[RPBE] a single Mo adatom at a B step (with a triangular microfacet) of fcc Co(111) (remark: the same calculation in r2SCAN+rVV10 missed its lab check on metal adatoms; the adatom is metastable, as it's lower once it enters or rearranges the surface; functionals disagree on its spin): adsorption energy at the base of the step, with respect to an isolated atom (negative means binding) = -3.925 eV
[PBEsol ΔSCF on r2SCAN+rVV10 geometries] OH/4H-SiC(0001) (1 OH on every top-layer Si), F atom (in CHF2; bonded to C; one of 2 alike) of reacted CF2 (turned into CHF2 (with H from the slab, on O)), coverage 1.02 per nm² (remark: not checked against measurements; an idealized termination; other products may be lower): F 1s XPS chemical shift referenced to the F atom bonded to C in the free CF₂ molecule = -3.70 eV
[ωB97M-V//ωB97X-D3(BJ)] gas-phase ion-pair formation e⁻ + Ti(NHtBu)(OMe)3 → Ti(NHtBu)(OMe)2⁺ + OCH3⁻ + e⁻ (remark: not checked against measurements): thermodynamic threshold (T = 0 K) = 8.80 eV
[LAK on r2SCAN geometries] a-InZnO (In:Zn = 5:1), O atom (bonded to 3 In and 1 Zn; to 4 In without the defect; 2.57 Å from the defect) at interstitial H (charge -1; as H on metal; nearest metals In at 1.8 Å, In at 2.3 Å, In at 2.5 Å, In at 3.1 Å and In at 3.1 Å) (remark: such values missed their lab check; a learned potential made the glass; usually not the lowest form at this charge; includes a lasting rearrangement of the glass; the sign means little, as η is near 1): C_Q (e²qQ/h) of ¹⁷O = 3.24 MHz
[HSE06 on r2SCAN geometries] SiGe (space group F-43m) doped with Cd to 1.5×10²¹ cm⁻³ (6.25% substitution of Si), ordered alloy, periodic array of neutral dopants, at the undoped r2SCAN lattice, no spin-orbit coupling (remark: not checked against measurements): distance of the Fermi level below the top of the valence band when as many holes are added to the undoped host's rigid bands = 0.672 eV, DOS at the Fermi level in the rigid-band approximation (undoped host, same hole density) = 7.6e+21 per eV per cm³
[ωB97M-V//ωB97X-D3(BJ)] the gas-phase oxygen transfer Ir(Me-amd)(CO)2 + N2O → IrO(Me-amd)(CO)2 + N2, Me-amd: N,N'-dimethylacetamidinate (remark: spin-contaminated): Eckart tunneling correction factor for the highest transition state at 100 °C = 1.3, Eckart tunneling correction factor for the highest transition state at 200 °C = 1.2, Eckart tunneling correction factor for the highest transition state at 300 °C = 1.1, Eckart tunneling correction factor for the highest transition state at 400 °C = 1.1
[ωB97M-V//ωB97X-D3(BJ)] gaseous HfH4, name: hafnium tetrahydride: adiabatic electron affinity = 0.50 eV
[LAK on r2SCAN geometries] a-InGaZnO (In:Ga:Zn = 3:2:1), O atom (bonded to 2 In and 2 Ga; 2.44 Å from the defect) at interstitial H (charge -1; as H on metal; nearest metals Ga at 1.7 Å, Zn at 1.7 Å, Ga at 2.4 Å, In at 2.9 Å and In at 2.9 Å) (remark: such values missed their lab check; a learned potential made the glass; usually not the lowest form at this charge; the sign means little, as η is near 1): C_Q (e²qQ/h) of ¹⁷O = 2.03 MHz
[rev-vdW-DF2] the reaction TaH2(NH3)Cp2* → TaH2(NH2)Cp2* + H* on N-terminated ε-TaN(10-11) (remark: this method puts whole depositions too far uphill; an adsorbate's ring lies on the surface, and has nearly left its metal): Δ_rE for separately adsorbed species = -1.38 eV
[r2SCAN+rVV10] wz-AlN:Ca,Ti with 16.7% Ca and 16.7% Ti as percentages of all cation sites, (0001) film at -3% biaxial strain, one quasi-random Al32Ca8Ti8N48 cell, uniform polarization reversal through the layered hexagonal structure (remark: this method missed its lab check; real films switch at far lower fields): forward-switching intrinsic E_c, from the steepest gradient of the energy–polarization path = 49.3 MV/cm, homogeneous-switching coercive field from the path's steepest slope, backward = 50.6 MV/cm
[DFT (PBEsol)] β-Si₃N₄(0001) with 6.0 NH₂/nm² and 6.0 NH/nm², band of the Si-C stretch of CH3 bonded to Si (mixed with the symmetric Si-N stretch of NH bonded to two Si; one mode per cell) at the reacting site after the step N-H* + SiMe3Cl → N-SiMe3* + HCl, 1.5 nm² cell (remark: not checked against measurements; the product may have lower forms; less sure, as it couples to atoms that were held): out-of-plane IR intensity per cell = 0.1 km/mol
[ωB97X-D3(BJ) (ωB97X-V for some structures)] the gas-phase ligand exchange Mo(CH3)F5 + Al(CH3)3 → Mo(CH3)2F4 + Al(CH3)2F: activation entropy at 298 K and 1 bar relative to the separated reactants on the singlet surface = -193.9 J/(mol K), zero-point vibrational energy contribution to the enthalpy of activation from separated reactants along the singlet path = 5.6 kJ mol⁻¹
[DD-PBE0 on HSE06 geometries] monoclinic ZrO2 (P21/c), Ir on Zr's site, charge -2, spin 1/2, about C1 symmetry, nucleus: Zr with 7 O at 2.05 to 2.34 Å, 3.63 Å from the atom with the most spin (remark: hardly checked against measurements for such a metal; this charge is never the stable one; the isotropic part lacks core polarization): ⁹¹Zr anisotropic hyperfine coupling constant b (A∥ = a + 2b) = -1.44 MHz
[DFT (PBEsol)] Zn diffusion along the Σ = 5 symmetrical [001] tilt boundary on the (210) plane in body-centred cubic Mo (remark: the same calculation in r2SCAN missed its lab check): Zn_Mo–V_Mo pair migration barrier along [001] = 2.41 eV
[ωB97X-D3(BJ)] the gas-phase insertion WBr5 + SiCl2 → W(SiBrCl2)Br4 (remark: the bond is only partly broken in the product): entropy of reaction at 298 K and 1 bar = -187.6 J/(mol K), reaction zero-point energy change ΔE_ZPE = 6.5 kJ mol⁻¹
[DFT (r2SCAN)] a-InGaZnO (In:Ga:Zn = 1:3:2), O atom (neighbours Ga at 1.79 Å (which has 4 O), Ga at 1.86 Å (4 O), Ga at 2.02 Å (5 O)), defect-free, quenched sample 6 (remark: not checked against measurements; a learned potential made the glass): initial-state contribution to the O 1s binding energy shift from the average over O atoms in the defect-free film = 0.17 eV
[r2SCAN ΔSCF on r2SCAN+rVV10 geometries] (101) face of alpha-cristobalite SiO₂ carrying 4.9 hydroxyls per square nanometre as single silanols, O atom (in CH5O3Si; bonded to H and O; accepting an H bond from O, donating an H bond to O) of the adsorbed product of the step O-SiH2Me* + O3 → O-SiHMe(OOOH)* (earlier: SiH3Me binds at O-H and loses H as H2), coverage 0.61 per nm² (remark: not checked against measurements; the product may have lower forms; less sure, as electrons probably drifted into a level that the hole pulls down): O 1s BE shift (reference: O attached to O in O₃ vapor) = -2.31 eV, final-state effect on the oxygen 1s core-level shift from oxygen bonded to another O atom in an isolated O₃ molecule = -1.27 eV
[r2SCAN+rVV10] zinc blende GaN with Sr on 12.5% of the cation sites and Zr on 12.5% of the cation sites, stress-free, one quasi-random Ga36Sr6Zr6N48 cell: effective coordination number of N = 3.6, mean bond length around N = 1.984 Å
[HSE06//r2SCAN+rVV10] initially bare GaAs(110), after adsorbing 8.9 HBr per nm², reaction HBr(g) → HBr(surface, split or whole), 1.35 nm² cell (remark: r2SCAN+rVV10 missed its lab check on metals; a rebuilt layer, which a real surface needn't reach): mean ΔE_rxn from zero up to this coverage = -0.85 eV, ΔE_r averaged over the coverage interval starting at 6.7 nm⁻² and ending at this coverage = -0.55 eV
[PBEsol ΔSCF on r2SCAN+rVV10 geometries] am-HfO₂ with a surface OH concentration of 6.7 per nm², F atom (bonded to Hf of the surface) of reacted ClF3 (split into ClF (with no bond to the surface) and 2 × F (on Hf)), coverage 0.84 per nm² (remark: not checked against measurements; one small patch, and a learned potential made the glass; other products may be lower): ΔBE F 1s vs. gaseous ClF₃ reference averaged over 3 F atoms bonded to Cl = -4.87 eV
[DFT (r2SCAN)] diffusion of the pair of substitutional Cl and a vacancy on Ir sites along the Σ5 (310)[001] symmetric tilt grain boundary in CsCl-type IrAl (remark: not checked against measurements; a path might leave an antisite behind; a lower path may exist): migration barrier E_m, [1-30] direction = 5.48 eV, migration barrier along the easiest direction, referenced to bulk = -1.84 eV, migration barrier in the easiest direction minus the bulk's, plus the segregation energy = -3.39 eV
[hybrid DFT (HSE06)] O-vacancy defect near the interface of an amorphous HfO₂ film on amorphous In₂O₃, 5.4 Å into the amorphous HfO2 from interface 1, at a site bonded to 2 Hf (remark: one site in one model; one charge is only metastable; a nearby site is lower; a lower state of another sort isn't counted; not converged with the cell's size; a lower structure may be missing; this method missed its lab check): thermodynamic charge-state transition energy (+2/0) measured from the valence band top of amorphous HfO₂ = 3.59 eV, separation between the amorphous HfO₂ conduction-band edge and the +2/0 trap level, E_C − E_t = 1.96 eV
[r2SCAN+rVV10] clean Ir(111), surface Ir atom (bonded to 9 Ir, and to Ru of the adsorbate; level with the adsorbate-free surface's top heavy atom; one of 3 alike) beside intact adsorbed RuCp2, coverage 0.98 per nm² (remark: partly dissociated, with a bond stretched by over 18%; at best metastable, as a reacted form is lower): smallest bond length d(Ir–Ir) = 2.66 Å, Ir-Ir bond length (max) = 2.81 Å, Ir–Ru bond length to the adsorbate = 2.55 Å
[PBEsol on rescaled r2SCAN geometries] Cu (#225), (100) cleavage through a layer of substitutional Ti on Cu sites, 3.92 Ti per nm² or 1 per 4 primitive cells of the plane, neutral cell, cut between atomic planes 1.79 Å apart (remark: not checked against measurements; may be of another magnetic state): Griffith work of fracture after relaxation (both fracture surfaces together) = 3.80 J m-2